First-principles data

When a tantalum substitutional on hafnium adjacent to a carbon substitutional on oxygen (TaHf–CO) in HfZrO$_4$ (HZO) (Pc, #7) (polar orthorhombic phase, Hf and Zr in alternate (001) planes, charge 0, spin 1/2, on the O site with 2 Hf and 1 Zr at a mean 2.11 Å, about C1 symmetry, nucleus: Zr with 6 O at 2.04 to 2.30 Å and 1 C at 2.26 Å, 2.26 Å from the atom with the most spin) is calculated with hybrid DFT (HSE06) (remark: hardly checked against measurements for such a metal; this charge is never the stable one; the isotropic part lacks core polarization), the b(⁹¹Zr) (axial hf coupling, A∥ = a + 2b) is -1.37 MHz.

When the surface reaction CH$_3$N(CH$_3$)CH$_2$CHN(CH$_3$)CH$_3$_ads → CH$_3$N(CH$_3$)CH$_2$CH_ads + N(CH$_3$)$_2$_ads at the Co/Si-terminated (110) surface of CoSi$_2$ is calculated with harmonic transition-state theory on rev-vdW-DF2 (remark: this method missed its lab check on barriers), the decadic logarithm of the forward rate coefficient in s⁻¹ at 200 °C is 4.6, the decadic logarithm of the forward rate coefficient in s⁻¹ at 300 °C is 6.2, the decadic logarithm of the forward rate coefficient in s⁻¹ at 400 °C is 7.3 and the lg(k$_{rev}$/s⁻¹) at 300 °C, site-normalised, unit coverages is -2.6.

When the reactant complex of the gas-phase abstraction Ni(EtCp)2 + CH3 → Ni(cyclo[C(CHCH3)CHCHCHCH])(EtCp) + CH4 (doublet) is calculated with ωB97X-D3(BJ), the entropy minus the summed entropies of the isolated reactants, all at 1 bar and 298 K is -166.8 J/(mol K), the r_Ni–C (extra reactant–reactant bond) is 1.93 angstrom, the Mayer bond order of the additional Ni–C bond between the two reactants is 0.99, the Σq_Hirshfeld (atoms of reactant 1) is 0.09 e and the total spin population on the atoms of the first reactant is 1.07.

We ran PBEsol on HSE06 geometries on a molybdenum substitutional on indium (MoIn) in cubic indium oxide (charge +2, spin 1/2, on the In site with 6 O at a mean 2.19 Å, about C2 symmetry, nucleus: In with 6 O at 2.17 to 2.22 Å, 5.12 Å from the atom with the most spin) and found that its indium-115 quadrupole coupling constant eQV_zz/h is -81.9 MHz and its spin density integrated over the atom's Voronoi cell is 0.002 electrons.